PET-OMat-S (machine-learned potential) predicts that AuPd$_2$Zn$_3$ [P4/mmm, #123] has a C$_{44}$ of 51.68 GPa and a Poisson's ratio (Hill) of 0.381.
r²SCAN+rVV10 gives Al$_3$Co [P$\bar{1}$, #2] a density of electronic states g(E) within roughly 0.4 eV on either side of the Fermi level of 0.261 states/eV per atom.
LDA gives Pd$_{12}$Sn$_3$W [P4/mmm, #123] (remark: doubtful: it includes the strain energy of another functional's geometry) a formation energy of -0.4 eV per atom.
PBEsol predicts that the (001) face of trimanganese silicide [Pmmn, #59] (8.5 Å film) (remark: doubtful) has a magnetic moment of 0.6 μB per atom.
OFR2 gives the (10-11) surface of CuAl4 [R-3m] (9.7 Å film) (remark: doubtful: it includes the strain energy of another functional's geometry) an E$_{surf}$ of 1.0 J/m².
r²SCAN+D4 gives Hg$_4$MgSTe$_4$ [Imm2, #44] a calculated HOMO-LUMO energy gap ΔE$_{HL}$ of 0.000 eV.
r²SCAN predicts that the (110) face of NbW$_3$ [Fm$\bar{3}$m, #225] (9.0 Å film) has an E$_{surf}$ of 3.2 J/m².
HSE06 gives substitutional Sb on the Te site (site 6 of 6) in HfMo$_3$Se$_2$Te$_6$ [P3m1, #156] (1 in 24) (remark: doubtful: it includes the strain energy of another functional's geometry) a substitutional energy of 1.0 eV.